Calculated properties

We ran r2SCAN on LaCuZn (P-6m2) and found that its mean net atomic charge of La from Bader analysis is 1.37 e, its mean net atomic charge of Cu from Bader analysis is -0.77 e and its mean net atomic charge of Zn from Bader analysis is -0.60 e.
When Mg2Pt3Si2 (R3m, rhombohedral) is calculated with r2SCAN, the mean net atomic charge of Mg from Bader analysis is 1.64 e, the mean net atomic charge of Pt from Bader analysis is -1.45 e and the mean net atomic charge of Si from Bader analysis is 0.54 e.